Calculated properties

According to r2SCAN meta-GGA, Mn3Cr3S8 (R-3m) has a ħω_p of 1.23 eV, an rms electron group velocity at EF of 2.02 ×10⁵ m/s, an electrical resistivity times electron MFP of 75.3 ×10⁻¹⁶ Ω m², a plasma frequency along the direction where it is lowest of 1.12 eV, a highest plasma frequency ωp in any direction of 1.42 eV and a ρλ product along the best axis of 59.4 ×10⁻¹⁶ Ω m².
According to r2SCAN+rVV10, AsTe (P-1) has an absorption cross section per unit volume of a small sphere in water from 400 to 700 nm of 8.2 μm²/μm³ and an absorption cross section per unit volume of a small sphere in water from 700 to 1350 nm of 2.4 μm²/μm³.
According to r2SCAN meta-GGA, Nb2Co2Ga (P4/mbm) has an imaginary dielectric function ε2 (interband only) at 3 eV of 24 and an imaginary dielectric function ε2 (interband only) at 5 eV of 12.
At the r2SCAN meta-GGA level, LuYS3 (Cmcm) shows a volume per atom of 22.0 Å³/atom.
At the r2SCAN meta-GGA level, DyRh2Zn20 (Fd-3m) shows a nearest-neighbour bond length d(Rh–Zn) of 2.48 Å, a Zn–Zn nearest-neighbor distance of 2.58 Å and a nearest-neighbour bond length d(Dy–Zn) of 3.04 Å.
According to r2SCAN shifted to the HSE06 gap, LaScF6 (Fm-3m) has a long-wavelength index of refraction of 1.39, an optical permittivity ε_opt of 1.93, a refractive index at 589 nm of 1.40, a νd of 80, a lowest photon energy with direct absorption coefficient α_dir ≥ 1 μm⁻¹ of 9.34 eV and a calculated onset energy in excess of the band gap Eg of 0.04 eV.
According to r2SCAN+U, NiAsO2 (P1) has a K0 of 82 GPa.
At the r2SCAN meta-GGA level, MoNi5Pt6 (Cmmm) shows a volume scaling exponent of the magnetic moment of 2.08 and a B of 242 GPa.
According to r2SCAN+rVV10 shifted to the HSE06 gap, SrCuCrTe3 (P21/m) has a long-wavelength index of refraction of 3.34, an optical permittivity ε_opt of 11.2, a refractive index at 589 nm of 3.64, a double refraction at long wavelengths of 0.341, a double refraction for 589 nm light of 0.584 and a lowest photon energy with direct absorption coefficient α_dir ≥ 1 μm⁻¹ of 0.73 eV.
At the r2SCAN meta-GGA level, KBa2F6 (Immm) shows a total magnetic moment per atom of 0.11 μ_B/atom.
According to r2SCAN meta-GGA, ScHfRu2 (P4/mmm) has an average net Bader charge per Sc atom of 1.51 e, an average net Bader charge per Hf atom of 1.53 e and an average net Bader charge per Ru atom of -1.52 e.
At the r2SCAN meta-GGA level, AgSnSe2 (silver tin diselenide) (R-3m) shows a λ_dip (reflectance) of 490 nm and a reflectance at the dip of 33 %.
At the r2SCAN meta-GGA level, Ga6Cr4Se15 (Cm) shows a formation energy relative to the convex hull of 66 meV atom⁻¹, an E_coh per atom of 3.47 eV per atom and a volumetric mass density of 5.09 g/cc.
According to r2SCAN+rVV10 shifted to the HSE06 gap, C13H10AgF3N4O3S (P-1) has a long-wavelength index of refraction of 1.82, an optical permittivity ε_opt of 3.31, a refractive index at 589 nm of 1.91, a double refraction at long wavelengths of 0.569, a double refraction for 589 nm light of 0.722 and a lowest photon energy with direct absorption coefficient α_dir ≥ 1 μm⁻¹ of 2.85 eV.
At the r2SCAN meta-GGA level, Li4ZnF7 (Cm) shows a saturation magnetization of 0.098 T and a degree of spin polarisation at the Fermi energy of -98 %.
According to r2SCAN meta-GGA, MgFe3P2 (C2/m) has a saturation magnetization of 0.013 T and a degree of spin polarisation at the Fermi energy of -7 %.
According to r2SCAN meta-GGA, SrHfV2O8 (C2/m) has an electron density-of-states effective mass of 1.5 m₀, a CB effective density of states at 300 K of 4.6e+19 cm⁻³, an energy offset of the second conduction band from the first of 0.36 eV, an effective mass of a hole (m*h) of 2.4 m₀, a valence band DOS mass of 3.2 m₀ and a valence band effective density of states Nv at 300 K of 1.4e+20 cm⁻³.
At the r2SCAN meta-GGA level, RbKCO3 (C2/c) shows a n(O 2p) per atom summed over filled states of 4.9 and an occupied O 2p band centre relative to the VBM of -2.81 eV.
According to r2SCAN meta-GGA, Nb12ZnIn3 (Pmmm) has a niobium 4d density of states at the Fermi energy per eV per niobium atom of 1.45, a zinc 3d density of states at the Fermi energy per eV per zinc atom of 0.052, an indium 5s density of states at the Fermi energy per eV per indium atom of 0.037 and an indium 5p density of states at the Fermi energy per eV per indium atom of 0.40.
According to r2SCAN+rVV10, Cs3PbCd2Cl9 (P-3m1) has an energy offset between the first and second valence bands of 1.17 eV.
At the r2SCAN+rVV10 level, Sr5Pd2Bi5 (C2/m) shows a nearest-neighbour bond length d(Pd–Bi) of 2.78 Å, a Bi–Bi nearest-neighbor distance of 3.31 Å, a nearest-neighbour bond length d(Sr–Bi) of 3.33 Å and a nearest-neighbour bond length d(Sr–Pd) of 3.35 Å.
According to r2SCAN meta-GGA, ScRhIrAl (F-43m) has a formation energy per atom of -1.13 eV per atom.
At the r2SCAN meta-GGA level, ScNbCu (P4/nmm) shows an imaginary dielectric function ε2 (interband only) at 3 eV of 18 and an imaginary dielectric function ε2 (interband only) at 5 eV of 10.
According to r2SCAN+rVV10 shifted to the HSE06 gap, Na2PtBr6 (disodium hexabromoplatinate) (R-3) has an ordinary refractive index at 589 nm of 2.33 and a c-axis refractive index at 589 nm of 2.38.